Simulation summary

ZrSnBa2O6 in P4/mmm
functional: rigid-ion Morse (force field)
remark: without LO-TO splitting
top optical phonon: 846 cm-1

Al2GaInP4 in P-42m, -3.6% [001] uniaxial strain
functional: WC
calculated smallest direct gap: 1.594 eV

InAs in P63/mmc
functional: PET-MAD-S 1.6 (machine-learned potential)
shear modulus (Hill average): 14.10 GPa
Young's modulus (Hill average): 39.52 GPa
energy relative to the zinc blende structure: 295.6 meV/atom
Poisson's ratio (Hill average): 0.402
longitudinal speed of sound in a polycrystal: 3.560 km/s
transverse speed of sound in a polycrystal: 1.444 km/s
experiment: InAs (F-43m): shear modulus = 28 GPa, Young's modulus = 74 GPa, Poisson's ratio = 0.3, longitudinal speed of sound = 4.2 km/s, transverse speed of sound = 2.35 km/s

Ni2Co4FeMn in P3m1, (0001) in-plane biaxial strain of +2%
functional: MEAM (force field)
volume: 12 Å³/atom